Calculated properties

r2SCAN on HSE06 geometries gives the zirconium–carbon complex (Zr_{Hf}–C_{O}) in m-hafnium(IV) oxide (charge +1, spin 1/2, on the O site with 3 Hf at a mean 2.08 Å, about C1 symmetry, nucleus: Hf with 7 O at 2.05 to 2.24 Å, 2.99 Å from the atom with the most spin) a net spin within the atom's Voronoi cell of 0.010 electrons.

PBEsol on HSE06 geometries predicts that the nitrogen–carbon complex (N_{C}–C_{Si}) in 4H-carborundum (4H polytype, charge 0, spin 1/2, on the hexagonal site of C and the quasi-cubic site of Si, about Cs symmetry, nucleus: Si with 4 C at 1.88 to 1.94 Å, 3.05 Å from the atom with the most spin, mean of 2 alike) has a net spin within the atom's Voronoi cell of 0.017 electrons.

PBEsol on HSE06 geometries gives W on Ga's site in zinc-blende GaAs in F-43m (charge 0, spin 1/2, about D2d symmetry, nucleus: Ga with 4 As at 2.45 to 2.46 Å, 8.02 Å from the atom with the most spin, mean of 4 alike) (remark: the ground state is unsure) a net spin within the atom's Voronoi cell of 0.003 electrons.

r2SCAN on HSE06 geometries predicts that Hf on La's site next to a vacancy of La in hexagonal La2O3 in P-3m1 (charge -1, spin 1/2, about C1 symmetry, nucleus: La with 7 O at 2.38 to 2.79 Å, 2.57 Å from the atom with the most spin) (remark: this charge is never the stable one; not fully relaxed) has a net spin within the atom's Voronoi cell of -0.003 electrons.

HSE06 predicts that the zirconium–hafnium complex (Zr_{Al}–Hf_{Al}) in corundum (aluminum(III) oxide) (charge -1, spin 1/2, about C1 symmetry, nucleus: Zr with 6 O at 2.08 to 2.23 Å, part of the defect and with the most spin) has a net spin within the atom's Voronoi cell of 0.381 electrons, a spin-up minus spin-down s occupation in the atom's PAW sphere of 0.027 electrons, a site-projected net spin of p character (PAW sphere) of 0.002 electrons, an atomic d spin population ρ_d (PAW sphere) of 0.263 electrons and a f component of the site's PAW-sphere spin magnetisation of 0.002 electrons.

r2SCAN on HSE06 geometries predicts that the yttrium–scandium complex (Y_{Zr}–Sc_{Hf}) in ordered Hf0.5Zr0.5O2 in Pc, no. 7 (polar orthorhombic phase, Hf and Zr in alternate (001) planes, charge -1, spin 1/2, about C1 symmetry, nucleus: Y with 8 O at 2.15 to 3.07 Å, part of the defect, 2.37 Å from the atom with the most spin) (remark: this charge is never the stable one) has a net spin within the atom's Voronoi cell of -0.003 electrons.

HSE06 predicts that the nickel–selenium complex (Ni_{i}–Se_{Si}) in diamond cubic elemental silicon (charge +1, spin 1/2, about Cs symmetry, nucleus: Se with 1 Ni at 2.43 Å and 4 Si at 2.46 to 2.68 Å, part of the defect, 2.49 Å from the atom with the most spin) (remark: probably depends on the cell's size) has a net spin within the atom's Voronoi cell of 0.046 electrons, a spin-up minus spin-down s occupation in the atom's PAW sphere of 0.054 electrons, a site-projected net spin of p character (PAW sphere) of -0.014 electrons and an atomic d spin population ρ_d (PAW sphere) of 0.002 electrons.

PBEsol on HSE06 geometries gives silicon-site gold (Au_{Si}) in zinc-blende Si0.5Ge0.5 (an ordered alloy, charge +1, spin 1, about C1 symmetry, nucleus: Ge with 3 Si at 2.39 to 2.40 Å and 1 Au at 2.50 Å, 2.5 Å from the atom with the most spin) (remark: the ground state is unsure) a net spin within the atom's Voronoi cell of 0.192 electrons.